First-principles data

Within DFT-r2SCAN, a missing Al atom in alpha-Al2O3 (R-3c, rhombohedral) (spin-polarized, total moment 3 μB at charge state +2 and 2 μB at charge state +1) (remark: the same atoms are lower as another defect; the spin is unsure; such values missed their lab check) is found to have an accepting-mode phonon energy ħΩ for charge state +2, along the +2/+1 configuration coordinate of 47 meV, an energy released on relaxing charge state +1 from the equilibrium geometry of charge state +2 to its own of 0.86 eV, a Huang–Rhys factor in charge state +1, starting from the geometry of charge state +2 of 12, an accepting-mode phonon energy ħΩ for charge state +1, along the +2/+1 configuration coordinate of 57 meV and a luminescence band width at 0 K for capture of an electron by the defect with charge +2 of 0.57 eV.
Intact adsorbed SiMe2(NMe2)2 on clean C54-TiSi2(001) slab (adsorbate coverage of 0.64 per nm²) was studied in r²SCAN on r²SCAN+rVV10 geometries (remark: the thin slab distorts; the surface is metastable, as it has a lower form), where its adsorbate-modified work function equals 2.91 eV.
Within HSE06 ΔSCF on r²SCAN geometries, Mg on Si's site next to Mg on Si's site in alpha-quartz SiO2 (P3221) (charge -2, atom: O with 1 O at 1.50 Å and 2 Mg at 1.99 to 2.03 Å, 1.7 Å from the defect) (remark: such values missed their lab check) is found to have an O 1s core-level shift (CLS) referenced to the ideal bulk crystal of -1.59 eV.
Within DD-PBE0 on HSE06 geometries, Ti incorporated on the Si sublattice in 4H-SiC (P6_3mc, hexagonal) (4H polytype, charge -1, spin 1/2, on the quasi-cubic site of Si, about C1 symmetry, nucleus: Si with 4 C at 1.84 to 1.90 Å, 3.18 Å from the atom with the most spin, the higher in isotropic coupling's size of 2 such) (remark: not fully relaxed; sensitive to the k-mesh; rough, as it's sensitive to the k-mesh; the isotropic part lacks core polarization) is found to have a ²⁹Si isotropic hyperfine coupling constant of -42.6 MHz and an axial component b of the ²⁹Si hyperfine tensor (A∥ = a + 2b) of -1.52 MHz.
gaseous V(OH)2 (name: dihydroxovanadium) was studied in PBE0-D3(BJ)//ωB97X-D3(BJ) (remark: not checked against measurements; a ground state's spin is unsure), where its AEA equals 0.11 eV and its vertical detachment energy of the anion equals 0.10 eV.
Within DFT-HSE06, H hopping between interstitial positions in wurtzite GaN (P6_3mc, hexagonal) (path: the lowest for long-range travel within one plane, charge +1) (remark: not checked against measurements) is found to have a migration barrier E_m of 1.06 eV.
Within scalar-relativistic MP2, the Na + Hg system (two neutral atoms in free space) (lowest electronic state found, relative to the separated-atom limit) (remark: not checked against measurements) is found to have an interaction energy at a separation of 2 Å of 2.661 eV, an interaction energy at a separation of 2.2 Å of 1.320 eV, an interaction energy at a separation of 2.4 Å of 0.630 eV, an interaction energy at a separation of 2.6 Å of 0.278 eV, an interaction energy at a separation of 2.8 Å of 0.103 eV and an interaction energy at a separation of 3 Å of 0.017 eV.
a free-standing (001) film of 6 cation layers cut from polar orthorhombic (Pca21) ZrO2 (polar axis c, with 2 H2O taken up on each face and 1 × (H⁺ taken off on the positive face and H⁺ added on the negative face) per 27 Å² cell) was studied in one-shot HSE06 on r²SCAN+rVV10 orbitals and geometries (remark: not checked against measurements), where its E_surf (mean of both faces, relative to the crystal and free H2O at 0 K) equals -0.10 J m⁻², its formation energy relative to monoclinic P21/c bulk and gas-phase H2O at 0 K equals 34.4 meV per cation and its polymorph energy of the bulk from which the slab was cut, measured from the monoclinic (P21/c) bulk equals 62.4 meV per cation.
amorphous indium gallium zinc oxide (In:Ga:Zn = 1:3:6 in atomic ratio) with interstitial chlorine (at a site hosting a chloride anion at q = -1, Cl coordinated to two Zn (2.37 Å, 2.38 Å), E_F = E_C, ½Cl2 reference) was studied in HSE06 (relaxed in HSE06) (remark: a learned potential made the glass; not checked against measurements; one site in one model), where its E_form, charge state -1 equals -1.33 eV.
Within PBE0-D3(BJ)//ωB97X-D3(BJ), the gas-phase reaction MoO2Cl2 + HI → MoO2ClI + HCl (remark: the same calculation in ωB97M-V missed its lab check on activation energies) is found to have an activation enthalpy at 298 K relative to the separated reactants on the singlet surface of 44.9 kJ mol⁻¹.
Al-doped, O-deficient tetragonal Hf0.5Zr0.5O2 (P42/nmc) with Al on 6.25% of cation sites and compensating vacancies on 1.56% of O sites (in-plane cell vectors of the polar phase's (001) plane scaled by -3% biaxial strain, own orientation of lowest energy, one special quasi-random Hf15Zr15Al2O63 cell) was studied in r²SCAN+rVV10 (remark: the tetragonal cell is distorted, and is tetragonal only on average), where its average Bader charge of Al equals 2.59 e, its average Bader charge of Hf equals 2.72 e, its average Bader charge of Zr equals 2.69 e and its average Bader charge of O equals -1.37 e.
An O atom (neighbours Zn at 1.88 Å (which has 4 O), Zn at 1.90 Å (4 O), In at 2.13 Å (5 O); 3.12 Å from the defect) at an O vacancy holding one H (charge -1; as H on metal; the missing O was bonded to 1 In, 1 Ga and 2 Zn; nearest metals Zn at 2.1 Å, In at 2.3 Å, Zn at 2.3 Å, Ga at 2.5 Å and Ga at 3.4 Å) in amorphous In-Ga-Zn oxide (In:Ga:Zn = 1:1:2) was studied in HSE06 on r²SCAN geometries (remark: such values missed their lab check; a learned potential made the glass; metals trap two of the electrons, and in HSE06 such forms are almost never as stable as charge +1; includes a lasting rearrangement of the glass), where its electric quadrupole coupling constant C_Q of the O-17 nucleus equals 3.46 MHz and its η_Q equals 0.76.
Vacancies created by randomly removing Nb atoms in Al3Nb (I4/mmm, tetragonal) (D0₂₂ structure, 6.2 defects per 100 lattice sites, i.e. 25% of the Nb sublattice) was studied in DFT-PBEsol, where its shortest Nb–Nb distance equals 3.74 Å, its minimum interatomic distance r_min for Nb-Al pairs equals 2.67 Å and its shortest Al–Al distance equals 2.64 Å.
Within HSE06-D3(BJ)//r²SCAN+rVV10, the etch step *Hf + *NH2 + HF(g) + H2O(g) → *Hf-F + H2O(g) + NH3(g) (HF turning NH2 into NH3, with H2O as the proton's relay) on aminated monoclinic HfO2(001), with 3.8 bridging NH2 and 3.8 bridging OH per nm² (1.06 nm² cell) (remark: not checked against measurements; a better way to the gas may need less; the surface is metastable, as it has a lower form) is found to have an E_a,overall (largest rise from any state to a later one, incl. desorption) of 1.76 eV.
a •As≡Ga3 center near the interface of HfO2 on GaAs(110) (1.2 Å into the GaAs from interface 2, the lower (110) face of GaAs against HfO2, total charge 0, reaction: As• + H2 → As-H + H) was studied in r²SCAN+rVV10 + transition-state theory with a kT/h prefactor (remark: one path at one site in one model; the released atom ends up bonded, not free; not checked against measurements), where its log10 of the ZPE-corrected forward rate constant in s⁻¹ at 125 °C equals 4.7, its log10 of the ZPE-corrected forward rate constant in s⁻¹ at 400 °C equals 8.3, its log10(k_reverse [s⁻¹]) at 125 °C, incl. ZPE equals 4.7 and its log10(k_reverse [s⁻¹]) at 400 °C, incl. ZPE equals 8.3.
Within r²SCAN-D4//ωB97X-D3(BJ), the gas-phase ion-pair formation e⁻ + Ge(vinyl)4 → Ge(vinyl)3⁺ + C2H3⁻ + e⁻ (remark: not checked against measurements) is found to have a thermodynamic threshold (T = 0 K) of 9.04 eV.
Within RPBE + harmonic transition-state theory on rescaled r²SCAN geometries and vibrations, H hopping between interstitial positions in Ti (P6_3/mmc, hexagonal) (near-isotropic, value for the fastest direction, excluding tunneling, 1 bar H2 atmosphere, hypothetical dilute solution without compound formation) (remark: the same calculation in r2SCAN missed its lab check on activation energies; beyond the dilute limit, so only a formal value) is found to have a log₁₀[Φ/(atoms m⁻¹ s⁻¹)] at 100 °C of 16.5, a log₁₀[Φ/(atoms m⁻¹ s⁻¹)] at 400 °C of 17.8 and a log₁₀[Φ/(atoms m⁻¹ s⁻¹)] at 800 °C of 18.4.
SnP (I4mm, tetragonal) (at the r2SCAN equilibrium geometry) was studied in r²SCAN + spin-orbit coupling, where its average carrier speed at the Fermi level equals 14.1 ×10⁵ m/s.
A pair made of N at a substitutional site and N at a substitutional site in diamond-cubic Ge (Fd-3m, cubic) (at the measured lattice, charge 0, atom: Ge with 1 N at 1.94 Å and 3 Ge at 2.46 to 2.52 Å, 1.9 Å from the defect) was studied in r²SCAN ΔSCF (remark: such values missed their lab check; one k-point can split like atoms by about 0.3 eV), where its Ge 2p core-level shift (CLS) referenced to the ideal bulk crystal equals 0.45 eV, its initial-state component of the germanium 2p XPS chemical shift, referenced to the defect-free host equals 0.30 eV and its ΔE_B(Ge 2p) due to final-state effects (vs. the pristine host) equals 0.15 eV.
The reaction O-[C3H9Si]* + MoO2Cl2 → O-MoOCl2(O[C3H9Si])* at a full inhibitor layer of (dimethylamino)trimethylsilane (bound by SiMe3(NMe2) + H* → SiC3H9* + C2H7N; 2.7 per nm²) on amorphous WO3 with 4.1 OH per nm² (a model of tungsten's native oxide) (1.46 nm² cell, gas at 10 Pa) was studied in transition-state theory on rev-vdW-DF2//r²SCAN+rVV10 (remark: not checked against measurements; one patch of a glass that a learned potential made; the product can fall back, so it assumes a further step that takes 1 s; with estimated vibrations), where its log10 of the net rate per site in s⁻¹ at 250 °C, for this reaction in the absence of competing ones equals -15.9, its log10 of the net rate per site in s⁻¹ at 400 °C, for this reaction in the absence of competing ones equals -14.2 and its log10 of the net rate per site in s⁻¹ at 550 °C, for this reaction in the absence of competing ones equals -14.1.
the gas-phase dissociative ionization e⁻ + AlHMe2 → AlHMe⁺ + CH3 + 2 e⁻ was studied in r²SCAN-D4//ωB97X-D3(BJ) (remark: not checked against measurements), where its thermodynamic threshold (T = 0 K) equals 9.99 eV.
Within transition-state theory on r²SCAN+rVV10, the reaction HfCp(NMe2)3 → Hf(C5H5)(NMe2)2* + NMe2* (HfCp(NMe2)3 = (cyclopentadienyl)tris(dimethylamido)hafnium) at a full inhibitor layer of hexanethiol (bound by HexSH → C6H13S* + ½ H2; 6.1 per nm²), less one molecule per cell, on bare W(110) surface (A = 1.48 nm², P = 10 Pa) (remark: not checked against measurements; from a constrained structure, not a true saddle; the final products' energy is unknown; the inhibitors move aside, over an unknown barrier; the reference layer relaxed to a lower form; with estimated vibrations) is found to have a log10 of the net rate per site in s⁻¹ at 150 °C, for this reaction in the absence of competing ones of -102.5, a log10 of the net rate per site in s⁻¹ at 250 °C, for this reaction in the absence of competing ones of -84.3 and a log10 of the net rate per site in s⁻¹ at 350 °C, for this reaction in the absence of competing ones of -71.9.
A Zn atom (bonded to 4 O at 1.94 to 2.07 Å) in amorphous In-Ga-Zn-O (In:Ga:Zn = 1:1:4) (quenched structure 2, no defects) was studied in DFT-r2SCAN (remark: such values missed their lab check; a learned potential made the glass), where its C_Q(⁶⁷Zn) equals -18.2 MHz and its η_Q equals 0.67.
An O atom (bonded to 2 In and 2 Zn; to 2 In and 1 Zn without the defect; 2.98 Å from the defect) at an O vacancy holding one H (charge -1; as H on metal; the missing O was bonded to 1 In, 1 Ga and 2 Zn; nearest metals Ga at 1.5 Å, In at 1.9 Å, Zn at 2.2 Å, In at 3.0 Å and In at 3.6 Å) in amorphous In-Ga-Zn oxide (In:Ga:Zn = 2:1:2) was studied in HSE06 on r²SCAN geometries (remark: such values missed their lab check; a learned potential made the glass; metals trap two of the electrons, and in HSE06 such forms are almost never as stable as charge +1), where its electric quadrupole coupling constant C_Q of the O-17 nucleus equals -2.74 MHz.
Within DFT-r2SCAN, Pca2_1 ZrO2:(Al,Ge) with 6.25% Al and 3.12% Ge on the cation sublattice and 1.56% charge-compensating V_O on the O sublattice (fully relaxed Zr29Al2GeO63 supercell, one special quasi-random structure) (remark: not checked against measurements; the polar phase is strongly distorted) is found to have an a-axis lattice parameter of 5.285 Å, a cell parameter b of 5.034 Å and a unit-cell parameter c of 5.077 Å.
Within harmonic transition-state theory on optB88-vdW//rev-vdW-DF2, the reaction SiHI2* → SiHI* + I* on Si-terminated ZrSi2(021) (axes c < a < b) (remark: the same calculation in rev-vdW-DF2 missed its lab check on barriers) is found to have a lg(k_fwd/s⁻¹) at 200 °C of 11.7, a lg(k_fwd/s⁻¹) at 300 °C of 11.9, a lg(k_fwd/s⁻¹) at 400 °C of 12.0 and a common logarithm of the rate constant of the back reaction in s⁻¹ per site, at 300 °C and unit coverages of 4.5.
Within harmonic transition-state theory on rev-vdW-DF2, the reaction Mo(N(CH3)2)* → Mo(CH3NCH2)* + H* on Mo(111) (remark: this method missed its lab check on barriers; the barrier may be too low, as DFT didn't follow the whole path) is found to have a lg(k_fwd/s⁻¹) at 200 °C of 8.1, a lg(k_fwd/s⁻¹) at 300 °C of 8.9, a lg(k_fwd/s⁻¹) at 400 °C of 9.5 and a common logarithm of the rate constant of the back reaction in s⁻¹ per site, at 300 °C and unit coverages of 7.5.
Within r²SCAN+rVV10//rev-vdW-DF2, the reaction AlH(N(CH3)2)2* → Al(N(CH3)2)2* + H* on Al-terminated θ-CuAl2(001) (remark: this method puts whole depositions too far uphill) is found to have a reaction energy E_rxn, non-interacting separate adsorbates of 0.63 eV.
the gas-phase electron-impact dissociative ionization ScCl3(PH3) + e⁻ → Cl⁺ + ScCl2(PH3) + 2e⁻ was studied in B2GP-PLYP-D3(BJ)//ωB97X-D3(BJ) (remark: not checked against measurements), where its thermodynamic threshold (T = 0 K) equals 18.29 eV.
Within DFT-PBEsol, polar orthorhombic (Pca21) HfO2 with Ce on 12.5% of the cation sites ((111) film at +2% biaxial strain, one quasi-random Hf28Ce4O64 cell, single domain, axis 1 the long one and 3 along the polarization as counted from fluorite) (remark: not checked against measurements) is found to have an elastic stiffness constant C44 of 78 GPa, an elastic stiffness constant C55 of 61 GPa and an elastic stiffness constant C66 of 98 GPa.
Within optB88-vdW//rev-vdW-DF2, the surface reaction SiHF_ads → SiH_ads + F_ads on tetragonal MoSi2(110) terminated by both Mo and Si atoms (remark: not checked against measurements) is found to have a reaction energy E_rxn, non-interacting separate adsorbates of 0.24 eV.
Within transition-state theory on r²SCAN+rVV10, a single Si adatom on θ-TaN(0001), with a full layer of NH in the places of the next N (remark: this method missed its lab check on barriers; the program warned about an electronic state; the slab's magnetism may be an artefact; an idealized termination; the prefactor is assumed, and may be tenfold off) is found to have a hopping rate per path in the easiest direction at 25 °C of 1.6 s⁻¹, a hopping rate per path in the easiest direction at 100 °C of 700 s⁻¹, a hopping rate per path in the easiest direction at 250 °C of 740000 s⁻¹ and a hopping rate per path in the easiest direction at 400 °C of 3.8e+07 s⁻¹.